Simulation summary

## Bi₂O₆C₄ [No. 12]
r2SCAN+rVV10 results
bulk over shear modulus: 2.41
longitudinal sound speed: 3.60 km/s
transverse sound speed: 1.86 km/s
mean sound speed: 2.08 km/s
Debye temperature: 260 K
minimum lattice thermal conductivity: 0.72 W/(m K)

## Zn₃PdLa [No. 63]
r2SCAN results
remark: metallic, and in good metals electrons carry most of the heat
bulk over shear modulus: 3.76
longitudinal sound speed: 3.86 km/s
transverse sound speed: 1.71 km/s
mean sound speed: 1.93 km/s
Debye temperature: 214 K
minimum lattice thermal conductivity: 0.56 W/(m K)

## BaMg5Au2 [Immm]
r2SCAN results
remark: metallic, and in good metals electrons carry most of the heat
bulk over shear modulus: 2.15
longitudinal sound speed: 3.58 km/s
transverse sound speed: 1.92 km/s
mean sound speed: 2.14 km/s
Debye temperature: 219 K
minimum lattice thermal conductivity: 0.49 W/(m K)

## C₆H₁₂MgO₁₄P₂ [No. 2]
r2SCAN+rVV10 results
bulk over shear modulus: 1.59
longitudinal sound speed: 4.99 km/s
transverse sound speed: 2.92 km/s
mean sound speed: 3.24 km/s
Debye temperature: 464 K
minimum lattice thermal conductivity: 1.4 W/(m K)

## tetragonal zircon BVO [No. 141]
r2SCAN results
bulk over shear modulus: 3.29
longitudinal sound speed: 5.29 km/s
transverse sound speed: 2.46 km/s
mean sound speed: 2.77 km/s
Debye temperature: 340 K
minimum lattice thermal conductivity: 0.96 W/(m K)

## KAg2PSeS3 [Cm]
r2SCAN results
bulk over shear modulus: 2.93
longitudinal sound speed: 3.75 km/s
transverse sound speed: 1.82 km/s
mean sound speed: 2.04 km/s
Debye temperature: 212 K
minimum lattice thermal conductivity: 0.50 W/(m K)

## manganese hydrazinium sulfate [No. 2]
r2SCAN+U+rVV10 results
bulk over shear modulus: 2.21
longitudinal sound speed: 5.35 km/s
transverse sound speed: 2.84 km/s
mean sound speed: 3.17 km/s
Debye temperature: 460 K
minimum lattice thermal conductivity: 1.5 W/(m K)

## Al₄Pd₃Ir [No. 146]
r2SCAN results
remark: metallic, and in good metals electrons carry most of the heat
bulk over shear modulus: 2.62
longitudinal sound speed: 5.50 km/s
transverse sound speed: 2.76 km/s
mean sound speed: 3.10 km/s
Debye temperature: 380 K
minimum lattice thermal conductivity: 1.0 W/(m K)

## Zr₂Hf₂C₃O [No. 166]
r2SCAN results
remark: metallic, and in good metals electrons carry most of the heat
bulk over shear modulus: 1.42
longitudinal sound speed: 6.70 km/s
transverse sound speed: 4.04 km/s
mean sound speed: 4.46 km/s
Debye temperature: 571 K
minimum lattice thermal conductivity: 1.5 W/(m K)

## MnMgSi [No. 129]
r2SCAN results
remark: metallic, and in good metals electrons carry most of the heat
bulk over shear modulus: 1.47
longitudinal sound speed: 6.16 km/s
transverse sound speed: 3.68 km/s
mean sound speed: 4.07 km/s
Debye temperature: 474 K
minimum lattice thermal conductivity: 1.2 W/(m K)

## Pb₃NiTm₅ [No. 193]
r2SCAN results
remark: metallic, and in good metals electrons carry most of the heat
bulk over shear modulus: 1.75
longitudinal sound speed: 3.27 km/s
transverse sound speed: 1.86 km/s
mean sound speed: 2.07 km/s
Debye temperature: 210 K
minimum lattice thermal conductivity: 0.45 W/(m K)

## CaZrAs₂O₈ [No. 12]
r2SCAN results
bulk over shear modulus: 1.53
longitudinal sound speed: 5.31 km/s
transverse sound speed: 3.14 km/s
mean sound speed: 3.48 km/s
Debye temperature: 428 K
minimum lattice thermal conductivity: 1.1 W/(m K)

## Al₃MgLa₂ [No. 194]
r2SCAN results
remark: metallic, and in good metals electrons carry most of the heat
bulk over shear modulus: 1.32
longitudinal sound speed: 5.28 km/s
transverse sound speed: 3.25 km/s
mean sound speed: 3.58 km/s
Debye temperature: 372 K
minimum lattice thermal conductivity: 0.80 W/(m K)

## CdLiRbS₂ [No. 119]
r2SCAN+rVV10 results
bulk over shear modulus: 1.82
longitudinal sound speed: 3.72 km/s
transverse sound speed: 2.10 km/s
mean sound speed: 2.33 km/s
Debye temperature: 241 K
minimum lattice thermal conductivity: 0.53 W/(m K)

## Ni₆VTi [No. 187]
r2SCAN results
remark: metallic, and in good metals electrons carry most of the heat
bulk over shear modulus: 2.28
longitudinal sound speed: 6.49 km/s
transverse sound speed: 3.41 km/s
mean sound speed: 3.82 km/s
Debye temperature: 509 K
minimum lattice thermal conductivity: 1.5 W/(m K)

## In₄Pt₃ [No. 166]
r2SCAN results
remark: metallic, and in good metals electrons carry most of the heat
bulk over shear modulus: 5.41
longitudinal sound speed: 3.46 km/s
transverse sound speed: 1.33 km/s
mean sound speed: 1.51 km/s
Debye temperature: 163 K
minimum lattice thermal conductivity: 0.45 W/(m K)

## CoMgSr₃O₆ [No. 15]
r2SCAN+U results
bulk over shear modulus: 1.81
longitudinal sound speed: 6.43 km/s
transverse sound speed: 3.63 km/s
mean sound speed: 4.03 km/s
Debye temperature: 513 K
minimum lattice thermal conductivity: 1.4 W/(m K)

## CuNbGe₂ [No. 129]
r2SCAN results
remark: metallic, and in good metals electrons carry most of the heat
bulk over shear modulus: 1.77
longitudinal sound speed: 5.70 km/s
transverse sound speed: 3.24 km/s
mean sound speed: 3.60 km/s
Debye temperature: 433 K
minimum lattice thermal conductivity: 1.1 W/(m K)

## GaCoFeTi [No. 216]
r2SCAN results
bulk over shear modulus: 1.56
longitudinal sound speed: 7.01 km/s
transverse sound speed: 4.12 km/s
mean sound speed: 4.57 km/s
Debye temperature: 595 K
minimum lattice thermal conductivity: 1.6 W/(m K)

## GaRh₂Sc [No. 225]
r2SCAN results
remark: metallic, and in good metals electrons carry most of the heat
bulk over shear modulus: 2.02
longitudinal sound speed: 5.79 km/s
transverse sound speed: 3.16 km/s
mean sound speed: 3.53 km/s
Debye temperature: 428 K
minimum lattice thermal conductivity: 1.1 W/(m K)

## Zr₂NiLaN₄ [No. 63]
r2SCAN results
remark: metallic, and in good metals electrons carry most of the heat
bulk over shear modulus: 1.74
longitudinal sound speed: 7.14 km/s
transverse sound speed: 4.07 km/s
mean sound speed: 4.53 km/s
Debye temperature: 577 K
minimum lattice thermal conductivity: 1.6 W/(m K)

## Sr₂Sb₂O₂S₃ [No. 12]
r2SCAN results
bulk over shear modulus: 1.99
longitudinal sound speed: 4.19 km/s
transverse sound speed: 2.30 km/s
mean sound speed: 2.56 km/s
Debye temperature: 272 K
minimum lattice thermal conductivity: 0.62 W/(m K)

## Zr₃Sc₂YN₆ [No. 12]
r2SCAN results
remark: metallic, and in good metals electrons carry most of the heat
bulk over shear modulus: 1.38
longitudinal sound speed: 8.58 km/s
transverse sound speed: 5.21 km/s
mean sound speed: 5.76 km/s
Debye temperature: 745 K
minimum lattice thermal conductivity: 2.0 W/(m K)

## alpha-CsPbI3 [Pm-3m]
r2SCAN+rVV10 results
bulk over shear modulus: 2.12
longitudinal sound speed: 2.47 km/s
transverse sound speed: 1.33 km/s
mean sound speed: 1.48 km/s
Debye temperature: 120 K
minimum lattice thermal conductivity: 0.21 W/(m K)

## C₂H₃AgN₄ [No. 15]
r2SCAN+rVV10 results
bulk over shear modulus: 3.66
longitudinal sound speed: 3.96 km/s
transverse sound speed: 1.77 km/s
mean sound speed: 2.00 km/s
Debye temperature: 276 K
minimum lattice thermal conductivity: 0.90 W/(m K)

## Sc5HfAs6 [C2/m]
r2SCAN results
remark: metallic, and in good metals electrons carry most of the heat
bulk over shear modulus: 1.47
longitudinal sound speed: 5.69 km/s
transverse sound speed: 3.40 km/s
mean sound speed: 3.76 km/s
Debye temperature: 411 K
minimum lattice thermal conductivity: 0.93 W/(m K)

## Mn₂Na₄O₅ [No. 70]
r2SCAN+U results
bulk over shear modulus: 1.53
longitudinal sound speed: 6.79 km/s
transverse sound speed: 4.01 km/s
mean sound speed: 4.44 km/s
Debye temperature: 579 K
minimum lattice thermal conductivity: 1.6 W/(m K)

## Co3Ga2Ge2 [Immm]
r2SCAN results
remark: metallic, and in good metals electrons carry most of the heat
bulk over shear modulus: 2.02
longitudinal sound speed: 5.48 km/s
transverse sound speed: 2.99 km/s
mean sound speed: 3.34 km/s
Debye temperature: 423 K
minimum lattice thermal conductivity: 1.2 W/(m K)

## LiHC₂O₂ [No. 2]
r2SCAN results
bulk over shear modulus: 2.02
longitudinal sound speed: 6.01 km/s
transverse sound speed: 3.28 km/s
mean sound speed: 3.66 km/s
Debye temperature: 510 K
minimum lattice thermal conductivity: 1.5 W/(m K)

## Y₂Tl₃SbS₆ [No. 12]
r2SCAN+rVV10 results
bulk over shear modulus: 1.84
longitudinal sound speed: 3.88 km/s
transverse sound speed: 2.18 km/s
mean sound speed: 2.43 km/s
Debye temperature: 245 K
minimum lattice thermal conductivity: 0.53 W/(m K)

## Al₄Ir₂NiLa [No. 166]
r2SCAN results
remark: metallic, and in good metals electrons carry most of the heat
bulk over shear modulus: 1.86
longitudinal sound speed: 4.95 km/s
transverse sound speed: 2.77 km/s
mean sound speed: 3.08 km/s
Debye temperature: 357 K
minimum lattice thermal conductivity: 0.88 W/(m K)

## PtIr₂Rh₆ [No. 12]
r2SCAN results
remark: metallic, and in good metals electrons carry most of the heat
bulk over shear modulus: 1.77
longitudinal sound speed: 5.79 km/s
transverse sound speed: 3.29 km/s
mean sound speed: 3.66 km/s
Debye temperature: 452 K
minimum lattice thermal conductivity: 1.2 W/(m K)